Calculated properties

surface step MoCl₄* + H* → MoCl₃* + HCl* on the Mo/Si-terminated (110) surface of tetragonal MoSi₂
functional: RPBE//rev-vdW-DF2
remark: this method puts whole depositions too far uphill
surface reaction energy ΔE, each adsorbate in its own cell: 1.30 eV

N₂H₄* → NH₂NH* + H* on Mo(110) precovered with 1.7 C₆H₆/nm², 1.75 nm² cell
functional: rev-vdW-DF2
remark: not checked against measurements
surface reaction energy ΔE, each adsorbate in its own cell: -1.32 eV

N₂O* → NO* + N* on Ir(111) precovered with 2.9 PF₃/nm², 1.03 nm² cell
functional: rev-vdW-DF2
remark: not checked against measurements
surface reaction energy ΔE, each adsorbate in its own cell: -1.19 eV

elementary step Mo(NH₃)I₃* → MoI₃* + NH₃* on the Mo/N termination of β-Mo₂N(001)
functional: optB88-vdW//rev-vdW-DF2
remark: this method puts whole depositions too far uphill; close to its periodic image, so may depend on the cell's size; the program warned about an electronic state
surface reaction energy ΔE, each adsorbate in its own cell: -0.20 eV

elementary step SiH₂Br* → SiH₂* + Br* on the Si-terminated (210) surface of HfSi (cell with b < c < a)
functional: RPBE//rev-vdW-DF2
remark: not checked against measurements
surface reaction energy ΔE, each adsorbate in its own cell: -0.41 eV

the reaction Al(N(CH3)2)* + H* → Al* + HN(CH3)2* on Al/Cu-terminated η2-CuAl(001) (axes b < c < a)
functional: rev-vdW-DF2
remark: this method puts whole depositions too far uphill
surface reaction energy ΔE, each adsorbate in its own cell: 0.22 eV

amorphous Y2Si2O7, reaction Si-O + HF → Si-F + H-O of one molecule with one Si-O bond, at one 1.58 Å bond picked for a low transition state, with the attacked Si bonded to 4 O, and the leaving O to 1 Si and 2 Y at angles of 99° and 158° to the bond
functional: rev-vdW-DF2 on r²SCAN+rVV10 geometries
remark: the same calculation in r2SCAN+rVV10 missed its lab check on reaction energies; a learned potential made the glass; other bonds change too; the search is unsure in glasses with a metal; the molecule splits at another bond first; the attacked bond doesn't fully break
E(product) − E(empty glass) − E(free molecule): -0.34 eV

the reaction Al(N(CH3)2)2(Me-amd)* → Al(N(CH3)2)(Me-amd)* + N(CH3)2* on Al/Ru-terminated RuAl(110), Me-amd: N,N'-dimethylacetamidinate
functional: RPBE//rev-vdW-DF2
remark: this method puts whole depositions too far uphill
surface reaction energy ΔE, each adsorbate in its own cell: -0.83 eV

the reaction (EtCp)* → cyclo[C(CHCH3)CHCHCHCH]* + H* on Co/Si-terminated CoSi2(110)
functional: RPBE//rev-vdW-DF2
remark: not checked against measurements
surface reaction energy ΔE, each adsorbate in its own cell: 0.20 eV

SnO₂ glass, reaction Sn-O + H2O → Sn-OH + H-O of one molecule with one Sn-O bond, at one 2.22 Å bond picked as typical, with the attacked Sn bonded to 7 O, and the leaving O to 3 Sn at angles of 113° and 139° to the bond
functional: r²SCAN on r²SCAN+rVV10 geometries
remark: the same calculation in r2SCAN+rVV10 missed its lab check on reaction energies; a learned potential made the glass; other bonds change too; the search is unsure in glasses with a metal; the attacked bond doesn't fully break
E(product) − E(empty glass) − E(free molecule): 1.02 eV

otherwise clean AlAs(110), reaction Cl* + H* → HCl(g) (recombinative desorption) at two top atoms that face each other across a trough (Al-Cl and As-H), 1.36 nm² cell
functional: RPBE//r²SCAN+rVV10
remark: not checked against measurements
E(separated products) − E(initial state): 0.96 eV

amorphous Si4O5N2, reaction Si-N + HBr → Si-Br + H-N of one molecule with one Si-N bond, at one 1.73 Å bond picked as typical, with the attacked Si bonded to 2 O and 2 N, and the leaving N to 3 Si at angles of 123° and 125° to the bond
functional: rev-vdW-DF2 on r²SCAN+rVV10 geometries
remark: the same calculation in r2SCAN+rVV10 missed its lab check on reaction energies; a learned potential made the glass; the attacked bond doesn't fully break
E(product) − E(empty glass) − E(free molecule): 0.56 eV

Ti(0001) + 3.4 I nm⁻² (terrace), etch step *TiI2 + *I → TiI3(g) (the Ti is an adatom, and takes I from the terrace), 1.19 nm² cell
functional: r²SCAN+rVV10
remark: not checked against measurements; r2SCAN+rVV10's magnetism here may be an artefact
ΔE_reaction (product adsorbed, most stable form found): 0.05 eV

amorphous SiO₂ with a surface OH density of 4.1 nm⁻², etch step (*O)3SiF + SF4(g) → (*O)2SiF2 + *OSF3 (SF4 breaking the Si-O back bond), at the Si that starts bonded to F at 1.58, O at 1.60, O at 1.61 and O at 1.63 Å, whose 1.60 Å bond breaks, 1.45 nm² cell
functional: RPBE//r²SCAN+rVV10
remark: not checked against measurements; one patch of a glass that a learned potential made; one site of one small amorphous model; the reference surface relaxed to a lower form; the surface is metastable, as it has a lower form
product energy relative to the separated reactants at the best site found: -0.95 eV

the reaction CH2CO* → CHCO* + H* on Cu(111)
functional: RPBE//rev-vdW-DF2
remark: not checked against measurements
surface reaction energy ΔE, each adsorbate in its own cell: 0.06 eV

tetragonal SrTiO₃(001) exposing a bare SrO surface plane, etch step COF2(g) → COF (on 1 O and 2 Sr) + F (on 3 Sr and 1 Ti), with the surface's Ti-O, Sr-O and Sr-O parted (COF2 breaking its C-F bond), 1.21 nm² cell
functional: HSE06-D3(BJ)//r²SCAN+rVV10
remark: not checked against measurements
reaction energy from the separated reactants to the product: -3.94 eV

elementary reaction CH₃CH* → CH₃* + CH* on the Sc–Si termination of ScSi(010) (indices for a cell with c < a < b)
functional: rev-vdW-DF2
remark: not checked against measurements
surface reaction energy ΔE, each adsorbate in its own cell: -0.44 eV

2×1-reconstructed silicon (100) surface with each dimer capped by one OH and one H, every OH at the same end along the row, reaction O-H* + O-SiH3* → (O)2SiH2* + H2 (later ligand exchange; following O-H* + SiH3(NiPr2) → O-SiH3* + HNiPr2; the grafted Si is bonded to one O of the surface), 1.18 nm² cell
functional: HSE06-D3(BJ)//r²SCAN+rVV10 with a CCSD(T) cluster correction
remark: not checked against measurements; may be largely strain
E(separated products) − E(initial state): -0.61 eV
reaction energy excluding product desorption: -0.66 eV
ΔE_des (gaseous product): 0.05 eV

*CHCHO + *O → *CHCO + *OH on Rh(100)
functional: optB88-vdW//rev-vdW-DF2
remark: not checked against measurements
surface reaction energy ΔE, each adsorbate in its own cell: -0.13 eV

β-Si₃N₄(0001) with NH₂ at 6.0 × 10¹⁴ cm⁻² and NH at 6.0 × 10¹⁴ cm⁻², reaction Al-N-H* + TaCl5 → Al-N-TaCl4* + HCl (next cycle's ligand exchange; following N-H* + AlMe3 → N-AlMe2* + CH4 and then N-AlMe2* + NH3 → N-AlMe(NH2)* + CH4 and then N-AlMe(NH2)* + NH3 → N-Al(NH2)2* + CH4; the grafted Al is bonded to one N and two NH2 of the surface), 1.50 nm² cell
functional: rev-vdW-DF2//r²SCAN+rVV10
remark: not checked against measurements
reaction energy with reactants and products at infinite separation: -1.11 eV
energy of reaction ΔEr at the most favourable site studied (reactants and products both separated): -1.39 eV
reaction energy ΔE from non-interacting reactants to adsorbed products, desorption not included: -1.53 eV
ΔE_des (gaseous product): 0.41 eV

HCOOH* → CHOH* + O* on Ru(101̄5) precovered with 2.2 tmm nm⁻², 1.35 nm² cell, tmm: trimethylenemethane
functional: rev-vdW-DF2
remark: not checked against measurements; the layer rearranges into a lower form than its reference; an adsorbed state may be short-lived; the layer has a lower arrangement that the search missed; the search may have missed a lower arrangement of the layer
surface reaction energy ΔE, each adsorbate in its own cell: -0.67 eV

*CCHCH₂CHCCH₂CH₂CO + *O → *CCHCH₂CHCCHCH₂CO + *OH on Pt(111)
functional: rev-vdW-DF2
remark: not checked against measurements
surface reaction energy ΔE, each adsorbate in its own cell: 0.04 eV

elementary reaction cyclo[C(CH₃)(SiCl₂)CHCHCHCH]_ads → cyclo[C(CH₃)(SiCl)CHCHCHCH]_ads + Cl_ads over Si-terminated ZrSi₂(021) (axis setting c < a < b)
functional: r²SCAN+rVV10//rev-vdW-DF2
remark: not checked against measurements
surface reaction energy ΔE, each adsorbate in its own cell: -0.54 eV

splitting of surface-bound CH₃F into surface-bound CH₃ and one fluorine adatom on the nickel/silicon-terminated (010) face of NiSi (b the shortest axis, c the longest)
functional: RPBE//rev-vdW-DF2
remark: not checked against measurements
surface reaction energy ΔE, each adsorbate in its own cell: -2.46 eV